Calculated properties

r²SCAN predicts that KBa₂IrO₄ (space group I4/mmm) has an electrons per atom (filled shells, O 2p) of 5.1 and a band centre from the valence band top (filled shells, O 2p) of -3.49 eV.
r2SCAN+rVV10 gives K₂CeSc₂S₆ (space group C2/m) an electrons per atom (filled shells, S 3p) of 4.8 and a band centre from the valence band top (filled shells, S 3p) of -1.46 eV.
r2SCAN+rVV10 gives Al(SeH)Se (space group Pm) an electrons per atom (filled shells, Al 3p) of 1.6, an electrons per atom (filled shells, H 1s) of 0.7, a band centre from the valence band top (filled shells, H 1s) of -5.01 eV, an electrons per atom (filled shells, Se 4p) of 4.5 and a band centre from the valence band top (filled shells, Se 4p) of -2.36 eV.
r²SCAN gives Li₂Zr₂Ni₂GaAl (space group P-4m2) an electrons per atom (filled shells, Ga 4p) of 2.8, a band centre from the valence band top (filled shells, Ga 4p) of -1.94 eV, an electrons per atom (filled shells, Al 3p) of 2.8 and a band centre from the valence band top (filled shells, Al 3p) of -1.86 eV.
r²SCAN predicts that Na₃Lu(CO₃)₃ (space group Ama2) has an electrons per atom (filled shells, Lu 5d) of 1.2, a band centre from the valence band top (filled shells, Lu 5d) of -3.89 eV, an electrons per atom (filled shells, Lu 4f) of 14, a band centre from the valence band top (filled shells, Lu 4f) of -2.35 eV, an electrons per atom (filled shells, C 2p) of 1.4 and a band centre from the valence band top (filled shells, C 2p) of -5.87 eV.
r2SCAN+rVV10 gives C16H12F5NO2 (space group P21) an electrons per atom (filled shells, C 2p) of 2.5, a band centre from the valence band top (filled shells, C 2p) of -5.34 eV, an electrons per atom (filled shells, H 1s) of 0.6, a band centre from the valence band top (filled shells, H 1s) of -5.32 eV, an electrons per atom (filled shells, O 2p) of 4.4 and a band centre from the valence band top (filled shells, O 2p) of -4.07 eV.
r2SCAN+rVV10 gives MgH10As4O16 (space group P-1) an electrons per atom (filled shells, O 2p) of 5.0 and a band centre from the valence band top (filled shells, O 2p) of -2.53 eV.
r2SCAN+rVV10 gives SnGe4Te4Se (space group R3m) an electrons per atom (filled shells, Te 5s) of 1.8, a band centre from the valence band top (filled shells, Te 5s) of -11.58 eV, an electrons per atom (filled shells, Te 5p) of 4.1, a band centre from the valence band top (filled shells, Te 5p) of -3.22 eV, an electrons per atom (filled shells, Se 4p) of 4.4 and a band centre from the valence band top (filled shells, Se 4p) of -3.47 eV.
r²SCAN predicts that Ta₃NbSn (space group C2/c) has an electrons per atom (filled shells, Sn 5p) of 2.9 and a band centre from the Fermi level (filled shells, Sn 5p) of -3.47 eV.
r²SCAN predicts that Y₅Co (space group C2/m) has an electrons per atom (filled shells, Y 4d) of 2.1, a band centre from the Fermi level (filled shells, Y 4d) of -1.21 eV, an electrons per atom (filled shells, Co 3d) of 7.8 and a band centre from the Fermi level (filled shells, Co 3d) of -2.03 eV.
r2SCAN+rVV10 predicts that PrSmNBr₃ (space group C2/m) has an electrons per atom (filled shells, Br 4p) of 5.3 and a band centre from the valence band top (filled shells, Br 4p) of -2.66 eV.
r²SCAN gives Y6Ga2O (space group P21/c) an electrons per atom (filled shells, Y 4d) of 1.9, a band centre from the Fermi level (filled shells, Y 4d) of -1.59 eV, an electrons per atom (filled shells, Ga 4s) of 1.2, a band centre from the Fermi level (filled shells, Ga 4s) of -6.31 eV, an electrons per atom (filled shells, Ga 4p) of 2.7 and a band centre from the Fermi level (filled shells, Ga 4p) of -1.59 eV.